Simulation summary

| Formula | Symmetry | Functional | Remark | Result |
|---|---|---|---|---|
| Fe₄DyB | P6/mmm | r2SCAN meta-GGA | 4f moments left out | largest atomic moment 2.79 μB; magnetisation 1.25 T; size of the spin polarisation at Fermi level 10 %; lead of parallel spins over the best other order 26 meV per magnetic atom |
| Rh₆Ba₅O₁₈ | Im3̄ | r2SCAN meta-GGA | the magnetic order is undecided | largest atomic moment 0.61 μB; magnetisation 0.00 T; size of the spin polarisation at Fermi level 0.00 %; lead of parallel spins over the best other order -2 meV per magnetic atom |
| InCuTi | Cmcm | r2SCAN meta-GGA | the magnetic order is undecided | largest atomic moment 0.53 μB; magnetisation 0.00 T; size of the spin polarisation at Fermi level 0.00 %; lead of parallel spins over the best other order -2 meV per magnetic atom |
| SnFeLaSrO₆ | P2₁ | r2SCAN+U | - | largest atomic moment 3.98 μB; magnetisation 0.00 T; lead of parallel spins over the best other order -25 meV per magnetic atom |